First-principles data

Within HSE06 ΔSCF on r²SCAN+rVV10 geometries, a surface C atom (bonded to 3 H, and to C of the adsorbate; 1.7 Å above the adsorbate-free surface's top heavy atom) beside reacted GaMe3 (split into C2H6Ga (on O) and C2H6 (with CH3 from the slab, with no bond to the surface)) on (101) surface of α-cristobalite SiO₂ with OCH₃ at a coverage of 4.9 nm⁻² (θ = 0.61 nm⁻²) (remark: its lab check passed, but had no case like this; other products may be lower) is found to have a C 1s core-level binding energy (CLBE, from the surface's pre-adsorption vacuum level, aligned to one measured peak) of 289.63 eV.